DFT results

tetragonal ordered AlAs0.5Sb0.5 (space group P-4m2) was studied in PBE+D3(BJ), where its hole eff. mass (directional harmonic avg.) equals 0.193 m0, its VRH shear modulus G equals 34.04 GPa, its Young's modulus E in the Hill approximation equals 86.27 GPa, its C11 equals 114.4 GPa and its C12 equals 24.88 GPa.